Relaxed structures from a DFT study of a free-standing 0.83 nm diameter [111] nanowire of Co (Fm-3m); 31 atoms per repeat

They can include metastable forms, forms that only their symmetry keeps from distorting, and reference structures, such as a clean host or a free molecule. Many lattices were held, and may come from another functional.

A wire (31 Co atoms, net moment 54.9 μB), relaxed in PBEsol:
31
Lattice="5.9969 0 0 0 18.5 0 0 -9.25 16.0215" pbc="T F F"
Co 2.015 3.959 4.477
Co 3.982 5.291 4.477
Co 3.991 3.243 5.616
Co 0 4.625 5.572
Co 2.006 6.007 5.616
Co 2.015 1.898 5.667
Co 3.982 7.352 5.667
Co 3.982 1.232 6.821
Co 0 2.513 6.791
Co 1.995 3.912 6.776
Co 4.002 5.338 6.776
Co 0 6.737 6.791
Co 2.015 8.018 6.821
Co 2.006 1.86 8.011
Co 4.002 3.2 8.011
Co 0 4.625 8.011
Co 1.995 6.05 8.011
Co 3.991 7.39 8.011
Co 3.982 1.232 9.201
Co 0 2.513 9.23
Co 1.995 3.912 9.245
Co 4.002 5.338 9.245
Co 0 6.737 9.23
Co 2.015 8.018 9.201
Co 2.015 1.898 10.354
Co 3.991 3.243 10.405
Co 0 4.625 10.449
Co 2.006 6.007 10.405
Co 3.982 7.352 10.354
Co 2.015 3.959 11.544
Co 3.982 5.291 11.544
